RPBE run on CsCl-type RuAl bicrystal with Mo-for-Al substitution at its Σ5 (310)[001] symmetric tilt boundary, GB solute coverage = 1.18 atoms nm⁻² (remark: not checked against measurements; the solute's site lies off the boundary plane) finished: segregation energy from the same sort of site in bulk RuAl (negative if bound) at the most stable site = 0.35 eV